1. α-Al$_{2}$O$_{3}$(0001) (hydroxylated, bridging OH: 15.3 nm⁻²), band of the bend of OH bonded to two Al (the highest in wavenumber of 3 such; 2 modes per cell) at the reacting site after the step Ru(dmbd)(CO)3 → Ru(dmbd)(CO)2* + CO (dmbd = 2,3-dimethylbutadiene), in-plane cell area of 1.4 nm²: r²SCAN+rVV10 (remark: not checked against measurements; the product may have lower forms) absolute IR intensity A per cell (E-field perpendicular to the surface) 13 km/mol
2. Si$_{2}$Cl$_{6}$* → SiCl$_{2}$SiCl$_{3}$* + Cl* on CoSi$_{2}$(111), Si-terminated, 3.4 acac nm⁻² precoverage, 1.49 nm² cell, acac: acetylacetonate: harmonic transition-state theory on optB88-vdW//rev-vdW-DF2 (remark: the same calculation in rev-vdW-DF2 missed its lab check on clean surfaces' barriers; the layer has a lower arrangement that the search missed; counts from the reactant's rearranged layer; the top may be too high, as its layer is in a higher form than the reactant's; the barrier may be too low, as DFT didn't follow the whole path; may be too fast, as any rise to the separated fragments isn't counted) log10 of the reactive sticking probability at 300 °C, assuming no blocking by the layer -2.9
3. HfSiO$_{4}$ [I4$_{1}$/amd], silicon antisite on the hafnium site adjacent to a silicon antisite on the hafnium site, charge -1, spin 1/2, about C1 symmetry, nucleus: Hf with 8 O at 2.06 to 2.31 Å, 3.19 Å from the atom with the most spin: DD-PBE0 on HSE06 geometries (remark: this charge is never the stable one) atomic spin population (Voronoi partitioning) 0.000 electrons
4. amorphous mixed oxide of indium, gallium and zinc in the atomic proportions 2:3:1, O atom (bonded to 2 In and 1 Ga at 1.81 to 2.14 Å), defect-free quenched configuration #3: LAK on r²SCAN geometries (remark: such values missed their lab check; a learned potential made the glass) ¹⁷O quadrupole coupling constant (C_Q) 4.59 MHz
5. beta-Si$_{3}$N$_{4}$, magnesium replacing silicon adjacent to boron replacing silicon, charge 0, spin 1/2, about C1 symmetry, nucleus: Si with 4 N at 1.63 to 2.03 Å, 2.74 Å from the atom with the most spin: r²SCAN on HSE06 geometries (remark: the isotropic part lacks core polarization) ²⁹Si isotropic hyperfine coupling constant -21.7 MHz, b(²⁹Si) (A∥ = a + 2b) -4.84 MHz
6. the reactant complex of the gas-phase oxygen transfer RuCl2(CO)2 + N2O → RuOCl2(CO)2 + N2, singlet: ωB97X-D3(BJ) relative entropy at 298 K and 1 bar (vs. separated reactants) -137.9 J/(mol K), q$_{Hirshfeld}$ (first reactant fragment) -0.15 e
7. In_Hf point defect close to the interface of amorphous HfO$_{2}$ on amorphous InGaZn$_{4}$O$_{7}$, at a depth of 1.1 Å in amorphous HfO$_{2}$ from interface 2, 6-fold coordinated by O: HSE06 (remark: one site in one model; shallow levels aren't counted) preferred charge state for a Fermi level at the valence band top of amorphous InGaZn$_{4}$O$_{7}$ 1 e, stable charge state with the Fermi level at the conduction band minimum of a-InGaZn$_{4}$O$_{7}$ -1 e
8. isolated Ta(ads) at step B (triangular microfacet) of Ru(0001): transition-state theory on RPBE with PBEsol's prefactor (remark: the same calculation in r2SCAN+rVV10 missed its lab check on barriers; the prefactor is assumed, and may be tenfold off) exchange rate per path for step descent at 25 °C 12000 s⁻¹, exchange rate per path for step descent at 100 °C 550000 s⁻¹, exchange rate per path for step descent at 250 °C 4.2e+07 s⁻¹, exchange rate per path for step descent at 400 °C 4.7e+08 s⁻¹
9. HCO adsorbed on the Rh(111) surface with 1.9 preadsorbed EtCp ligands per nm², in-plane cell area 1.57 nm²: rev-vdW-DF2 minimum bond length from adsorbed-species carbon to surface rhodium 2.06 Å, minimum bond length from adsorbed-species oxygen to surface rhodium 2.12 Å, C-H bond length of the adsorbed species 1.11 Å, C-O bond length of the adsorbed species 1.30 Å
10. bare rutile GeO$_{2}$(110), ordered monolayer of the carboxylic acid C11H5F17O2 (R-COOH → RCOO* + H*, R = 1H,1H,2H,2H-perfluorodecyl, H* on a surface anion), molecules packed at 2.24 per nm², 2 to a cell: r²SCAN+rVV10 on rev-vdW-DF2 geometries (remark: not checked against measurements; sensitive to the slab's thickness) energy of reaction per attached molecule starting from the unfunctionalised substrate and the gas (negative if downhill) -3.27 eV
11. slab of Si(110) whose top-layer atoms are each capped with one F, etch step (*Si)(*SiF)2SiF + Cl(g) → (*Si)(*SiF)SiClF + *SiF• (Cl• breaking the Si-Si chain bond), simulation cell of 1.25 nm²: r²SCAN+rVV10 (remark: this method missed its lab check on barriers; a barrierless path may exist; a lower path may exist; any barrier to the etchant's arrival is left out; other bonds change too; semilocal DFT tends to lower or remove radicals' barriers; the saddle covers only a later part of the step; the saddle covers only part of the step; the saddle may be that of another motion) reverse barrier 1.12 eV
12. MgZnO$_{2}$ [Pmc2$_{1}$], yttrium replacing magnesium, ordered alloy: HSE06 + a hydrogenic model with r²SCAN's band mass (remark: the host's gap may be too narrow; this method missed its lab check) transition level ε(+/0) measured from the VBM 3.78 eV, donor ionization energy (+/0) 0.08 eV
13. gas-phase ion-pair formation e⁻ + TeH(NEt2) → TeH⁻ + NEt2⁺ (rearranged) + e⁻: r²SCAN-D4//ωB97X-D3(BJ) (remark: not checked against measurements) thermochemical onset at 0 K 4.67 eV
14. OH-treated Ga dangling bond (N3 back-bonded) near the Si$_{3}$N$_{4}$/GaN interface on the polar faces, in the GaN, 0.6 Å away from interface 1 with Si$_{3}$N$_{4}$, gallium face (0001): HISS (remark: one site in one model; the site was built around H, so may be tight; a lower structure may be missing; its depth differs with its charge; not checked against measurements) passivation reaction energy (exothermic negative), exchanging atoms with O$_{2}$ and H$_{2}$ gas molecules, Fermi level at mid-gap of GaN -3.33 eV, passivation reaction energy (negative if exothermic) from H$_{2}$O, releasing 1/2 H$_{2}$, Fermi level at mid-gap of GaN -0.57 eV
15. zinc-blende GaAs [F-43m], Mo on Ga's site, net spin 1 μB at charge 0 and 0 μB at charge -1: r²SCAN (remark: the spin is unsure; one charge would lose its carrier to a band; such values missed their lab check) FWHM at 0 K of the luminescence from hole capture by a centre of charge -1 0.09 eV
16. GaN, fluorine interstitial adjacent to beryllium replacing gallium, charge 0, C1 symmetry, local vibrational mode: the 2nd highest of 5: r²SCAN (remark: may lie within the host's longitudinal optical band) fraction of the mode's kinetic energy localized on the defect's Be atom 0.40, fractional contribution to the kinetic energy of the mode from one nitrogen atom located 1.74 Å from the defect beryllium 0.08, fraction of the mode's kinetic energy localized on the defect's F atom 0.08, fractional contribution to the kinetic energy of the mode from one nitrogen atom located 1.72 Å from the defect beryllium 0.07, fractional contribution to the kinetic energy of the mode from one nitrogen atom located 1.80 Å from the defect beryllium 0.04, tilt of the defect Be atom's oscillation direction away from the c-axis 87 °
17. gas-phase silylation reaction Hf(N(CH$_{3}$)$_{2}$)4 + SiHCl$_{3}$ → Hf(N(CH$_{3}$)$_{2}$)3(SiCl$_{3}$) + HN(CH$_{3}$)$_{2}$: transition-state theory with Eckart tunneling on PW6B95-D3(BJ)//ωB97X-D3(BJ) (remark: not checked against measurements) log10 of the bimolecular rate constant in cm³/(molecule·s) at 100 °C (high-pressure limit) -21.1, log10 of the bimolecular rate constant in cm³/(molecule·s) at 200 °C (high-pressure limit) -19.9, log10 of the bimolecular rate constant in cm³/(molecule·s) at 300 °C (high-pressure limit) -19.1, log10 of the bimolecular rate constant in cm³/(molecule·s) at 400 °C (high-pressure limit) -18.5
18. amorphous mixed oxide of indium, gallium and zinc in the atomic proportions 3:1:2, O atom (bonded to 1 In, 1 Ga and 1 Zn; 2.73 Å from the defect) at an O vacancy with one H 2.1 Å away (charge -1; as H on metal; the missing O was bonded to 3 In; the metals nearest to the vacant site are In at 1.8 Å, In at 2.1 Å, In at 2.5 Å, In at 3.7 Å and In at 3.7 Å): LAK on r²SCAN geometries (remark: such values missed their lab check; a learned potential made the glass; the structure isn't a minimum in HSE06; it may ionize in a larger cell; metals trap two of the electrons, and in HSE06 such forms are almost never as stable as charge +1; the sign means little, as η is near 1) ¹⁷O quadrupole coupling constant (C_Q) 4.17 MHz
19. layered hexagonal GaN co-doped with 16.7 cat% Zn and 16.7 cat% Hf, held flat, epitaxially strained to the (0001) plane of the wurtzite phase at 0% biaxial strain, single Ga$_{32}$Zn$_{8}$Hf$_{8}$N$_{48}$ SQS: LDA (remark: not checked against measurements) unit-cell dimension a 3.230 Å, lattice constant c 4.953 Å
20. Al_1 on Zn(0001): RPBE (remark: the same calculation in r2SCAN+rVV10 missed its lab check on metal adatoms) E$_{b}$ of the adatom relative to the free atom (negative = bound) -1.706 eV
21. amorphous In-Ga-Zn oxide (In:Ga:Zn = 1:4:1), O atom (bonded to 1 Ga and 2 Zn; 3.30 Å from the defect) at an O vacancy holding one H (charge +1; as H on metal; the missing O was bonded to 3 Ga and 1 Zn; nearest metals Ga at 1.8 Å, Ga at 2.0 Å, Ga at 2.4 Å, Zn at 2.6 Å and Ga at 3.6 Å): HSE06 on r²SCAN geometries (remark: such values missed their lab check; a learned potential made the glass) ¹⁷O quadrupole coupling constant (C_Q) 4.70 MHz
22. Si$_{2}$Cl$_{6}$ adsorbed on low-cristobalite SiO$_{2}$(101) with a surface F density of 4.9 nm⁻², molecularly adsorbed at 0.61 per nm²: r²SCAN+rVV10 net QTAIM charge of the adsorbate 0.04 e, adsorption-induced change in vacuum level, ΔE$_{vac}$ -0.05 eV
23. cyclo[C(CC)CCCHCH] adsorbed on Al/Ru-terminated RuAl(110): rev-vdW-DF2 minimum bond length from adsorbed-species carbon to surface ruthenium 1.98 Å, minimum bond length from adsorbed-species carbon to surface aluminum 2.03 Å, longest intra-adsorbate C-C bond length 1.47 Å, C-H bond length of the adsorbed species 1.09 Å
24. Cu2O [Pn-3m], Ir on Cu's site: r²SCAN (remark: this charge state isn't settled) iridium Bader net charge at a total defect charge of +1 0.21 e, iridium Bader net charge at a total defect charge of -2 -0.46 e
25. otherwise hydrogen-terminated Ge(001) 2x1 surface, reaction SbH3(g) → SbH2* + H* (dissociative adsorption; SbH2 goes to the Sn atom and H to the Ge atom) at the two atoms of one dimer (bare Ge and bare Sn), A = 2.56 nm² per surface cell: r²SCAN+rVV10 (remark: this method missed its lab check on barriers; one fragment hasn't reached its own site; other bonds change too) reverse barrier 1.26 eV
26. monoclinic HfO2 [P21/c], Sc on Hf's site next to Sc on Hf's site, charge -1, spin 1/2, about C1 symmetry, nucleus: Sc with 7 O at 2.06 to 2.26 Å, part of the defect, 2.14 Å from the atom with the most spin: HSE06 (remark: not checked against measurements; this charge is never the stable one) eQV_zz/h at the ⁴⁵Sc nucleus -3.70 MHz, η$_{Q}$ 0.74
27. a single Al adatom at an A step (with a square microfacet), with Mg in every second site of its edge, of Al(111): transition-state theory on RPBE with r²SCAN+rVV10's prefactor (remark: the same calculation in r2SCAN+rVV10 missed its lab check on barriers; the adatom is metastable, as it's lower once it enters or rearranges the surface; the added element's arrangement is assumed; the prefactor is assumed, and may be tenfold off; only a scale, as the barrier is under 3 kT) exchange rate per path for step descent at 250 °C 3.1e+11 s⁻¹, exchange rate per path for step descent at 400 °C 5.4e+11 s⁻¹
28. the reaction O2* → 2 O* on Ir(111) precovered with 1.9 (Cp) per nm², 1.61 nm² cell: harmonic transition-state theory on rev-vdW-DF2 (remark: this method missed its lab check on clean surfaces' barriers; an adsorbed state may be short-lived; the layer has a lower arrangement that the search missed) log10(k$_{1}$/s⁻¹), forward step, T = 200 °C 12.5, log10(k$_{1}$/s⁻¹), forward step, T = 300 °C 12.6, log10(k$_{1}$/s⁻¹), forward step, T = 400 °C 12.7
29. 4H-SiC, vanadium replacing silicon adjacent to aluminum replacing silicon, most stable configuration of each charge state: HSE06 (remark: not checked against measurements) relaxation volume in charge state 0 5.3 Å3, slope of the defect formation energy versus biaxial strain in the (001) plane (tensile positive) for charge state 0 -175 meV/%, strain sensitivity of the defect formation energy under [100] uniaxial tensile stress, signed minimum over orientations (q = 0) -74 meV/%, strain derivative of the defect formation energy for uniaxial stress along [100] (tensile strain positive), charge state 0, maximum over defect orientations -66 meV/%
30. conversion of one adsorbed N$_{2}$H$_{4}$ to 2 adsorbed NH$_{2}$ species on the molybdenum (110) surface precovered by (CH$_{3}$)$_{3}$CN at an areal density of 2.9 per nm², in-plane cell area 1.75 nm²: optB88-vdW//rev-vdW-DF2 (remark: not checked against measurements) reaction energy at infinite separation of the adsorbed species -2.93 eV
31. fluorinated ($\bar{1}$11) surface of monoclinic HfO$_{2}$ with 18.3 F atoms per nm², reaction Hf* + 4 F* + 4 Sn(acac)2(g) → Hf vacancy + Hf(acac)4(g) + 4 SnF(acac)(g) at a top Hf atom (originally bonded to 6 F; already out on the surface, 6.3 Å from its lattice site), 1.31 nm² cell of a rebuilt version of the surface: r²SCAN+rVV10 (remark: this method missed its lab check on which materials etch; the surface has many rebuilt forms, and lower ones may exist; the surface is metastable, as it has a lower form) overall reaction energy per atom removed 1.64 eV
32. β-Ga2O3 [C2/m], Pd on Ga's site, charge +1, on the Ga site with 6 O at 1.94 to 2.07 Å, atom: O with 2 Ga at 1.86 to 1.97 Å and 1 Pd at 1.99 Å, 2.0 Å from the defect: HSE06 ΔSCF on r²SCAN geometries (remark: such values missed their lab check) O 1s binding energy shift with respect to the corresponding site in the pristine bulk 0.66 eV, O 1s core-level shift with respect to the site-averaged pristine bulk value 0.43 eV